MS-PBEl gives a neutral aluminum monovacancy (VAl) (site 3 of 4) in Al4PAs3 (Pm) (32-atom cell, from the pure elements) (remark: doubtful: it includes the strain energy of another functional's geometry) a defect formation enthalpy ΔH_f of 4.57 eV.
DFT-HSE06 predicts that a neutral Li vacancy in LiMgCl2Br (P21/m) (30-atom cell, from the pure elements) (remark: doubtful: it includes the strain energy of another functional's geometry) has a defect formation enthalpy ΔH_f of 5.12 eV.
SevenNet-l3i5 (machine-learned potential) predicts that a neutral tellurium antisite on the selenium site (TeSe) in Pb2SeTe (P4/nmm) (32-atom cell, from the pure elements) has a defect formation enthalpy ΔH_f of 0.29 eV.
GAM gives a neutral iron monovacancy (VFe) (next to 11 Fe and 3 Sn) in Fe5Sn (P-3m1) (36-atom cell, Sn-rich) (remark: doubtful: it includes the strain energy of another functional's geometry) a defect formation enthalpy ΔH_f of 1.65 eV.
DFT-r2SCAN predicts that a neutral arsenic monovacancy (VAs) (next to 2 Ga and 2 In) in In2Ga2AlAs5 (I-4m2) (30-atom cell, from the pure elements) has a defect formation enthalpy ΔH_f of 3.03 eV.
DFT-HSE06 gives a neutral oxygen monovacancy (VO) (site 2 of 3) in Cs3ReO5 (Cmcm) (36-atom cell, from the pure elements) (remark: doubtful) a defect formation enthalpy ΔH_f of 2.93 eV.
DFT (LDA) predicts that a neutral antimony antisite on the aluminum site (SbAl) (next to 2 As and 2 Sb) in InAl3As3Sb (P1) (32-atom cell, from the pure elements) (remark: doubtful: it includes the strain energy of another functional's geometry) has a defect formation enthalpy ΔH_f of 2.07 eV.
r²SCAN+SOC gives a neutral tantalum monovacancy (VTa) in TaMo2Si6 (C222) (36-atom cell, from the pure elements) (remark: doubtful: it includes the strain energy of another functional's geometry) a defect formation enthalpy ΔH_f of 3.25 eV.
DFT-HSE06 predicts that a neutral Mo vacancy (next to 1 S, 2 Se and 3 Te) in a sheet of Mo2SSeTe2 (36-atom cell, from the pure elements) has a defect formation enthalpy ΔH_f of 5.28 eV.
AM05 gives a neutral molybdenum antisite on the tantalum site (MoTa) in Ta2NbMo3 (P4/mmm) (24-atom cell, from the pure elements) (remark: doubtful: it includes the strain energy of another functional's geometry) a defect formation enthalpy ΔH_f of 0.27 eV.
vdW-DF3-opt1 gives a neutral Rb-on-K antisite in RbK2Bi (Fm-3m) (32-atom cell, from the pure elements) a defect formation enthalpy ΔH_f of 0.10 eV.
DFT-HSE06 gives neutral hydrogen in an interstitial position (H_i) in HfSnGe2O8 (Imm2) (36-atom cell, from the pure elements) (remark: doubtful: it includes the strain energy of another functional's geometry) a defect formation enthalpy ΔH_f of 1.56 eV.
r²SCAN+D3(BJ) predicts that a neutral S interstitial in NbW3S7Se (P3m1) (36-atom cell, from the pure elements) (remark: doubtful: the cells may differ in a second way, such as a distortion that only some of them made, so their differences needn't come from the stated change) has a defect formation enthalpy ΔH_f of 1.87 eV.
PET-OMat-S (machine-learned potential) gives a neutral iron monovacancy (VFe) (next to 4 Co and 10 Fe) in Fe9Co2Pt (P4/mmm) (24-atom cell, from the pure elements) a defect formation enthalpy ΔH_f of 2.21 eV.
DFT-r2SCAN predicts that a neutral bismuth antisite on the germanium site (BiGe) (site 1 of 2) in Ge2BiSbSe5 (Cm) (36-atom cell, from the pure elements) has a defect formation enthalpy ΔH_f of -0.05 eV.
SOGGA11 gives a neutral titanium antisite on the tantalum site (TiTa) in Ti3TaWC5 (R3m) (40-atom cell, from the pure elements) (remark: doubtful: it includes the strain energy of another functional's geometry) a defect formation enthalpy ΔH_f of -0.48 eV.